Calculated properties

| Formula | Symmetry | Functional | Remark | Energy of formation [eV per atom] | measured |
|---|---|---|---|---|---|
| VNi₅ | C2/m | N12 | doubtful: it includes the strain energy of another functional's geometry | -0.16 | - |
| Cs2Ca2H2ClF3 | Fmmm | PET-MAD-S 1.6 (machine-learned potential) | - | -2.46 | - |
| Pt₅Se₃S | P1 | r2SCAN | - | -0.38 | - |
| LaIrSn3 | I4mm | r2SCAN | - | -0.63 | - |
| Co₃Rh₂NiAl₆ | Immm | LDA | doubtful: it includes the strain energy of another functional's geometry | -0.78 | - |
| MgLaRhGe₂ | I4̄m2 | r2SCAN | - | -0.78 | - |
| BaAg₂HfSe₄ | I222 | HSE06 | - | -1.19 | - |
| ordered Cd₀.₅Hg₀.₅S | R3m | PET-OMAD-S (machine-learned potential) | - | -0.41 | - |
| Pd₅Au₄Ag₂ | P1̄ | SevenNet-l3i5 (machine-learned potential) | - | -0.10 | - |
| Li2CdSiTe3Se | Cm | PET-OMAD-S (machine-learned potential) | - | -0.56 | - |
| SrPtZn | P4/nmm | r2SCAN | - | -0.75 | - |
| BaPdO₃ | C2/m | MS0 | doubtful: it includes the strain energy of another functional's geometry | -1.75 | - |
| Cr₈BC₃ | P422 | TPSS | doubtful: it includes the strain energy of another functional's geometry | -0.10 | - |
| GaAl₃AsSb₃ | P3m1 | MACE-MPA-0 (machine-learned potential) | - | -0.20 | - |
| In₂SiS₃ | P1̄ | MS0 | doubtful: it includes the strain energy of another functional's geometry | -0.45 | - |
| UPtGa | P6̄2m | HSE06 | - | -1.11 | - |
| MgLa2ZrO6 | P21/c | r2SCAN+D3(BJ) | - | -3.65 | - |
| Sc₅SiSe₄ | I4/m | PBEsol | - | -1.55 | - |
| MgZn₄S₄Te | R3m | r2SCAN+rVV10+SOC | doubtful: it includes the strain energy of another functional's geometry | -1.00 | - |
| La₁₂PdAuIn₄ | P6̄2m | PBEsol | - | -0.43 | - |
| ZrTi2WN2 | Amm2 | PET-OMAD-S (machine-learned potential) | - | -1.19 | - |
| NiSn2 | Pnma | TM | doubtful: it includes the strain energy of another functional's geometry | -0.26 | - |
| YMnPdSi2 | I-4m2 | optPBE-vdW | doubtful: it includes the strain energy of another functional's geometry | -0.69 | - |
| Cu₄GaFe₃S₈ | C2 | r2SCAN | not the ground state | -0.53 | - |
| Mo₂As₃ | C2/m | PET-OMAD-S (machine-learned potential) | - | -0.30 | - |
| SrAgZnSi₂ | I4̄m2 | PBEsol | - | -0.37 | - |
| BaSrIrBiO₆ | P1 | GAM | doubtful: it includes the strain energy of another functional's geometry | -1.43 | - |
| Co₃Ni₅ | Cmmm | HSE06 | - | -0.13 | - |
| B2Al3N5 | Imm2 | PET-OMat-S (machine-learned potential) | - | -1.11 | - |
| Ag₂HPO₄ | P3₁12 | HSE06 | - | -1.31 | - |
| tetragonal Fe2B | I4/mcm | RPA@PBEsol | doubtful: it includes the strain energy of another functional's geometry | -0.26 | formation enthalpy = -71 kJ/mol, or -0.245 eV/atom |
| RhCo₃Pt | R3m | r2SCAN+rVV10 | doubtful: it includes the strain energy of another functional's geometry | 0.03 | - |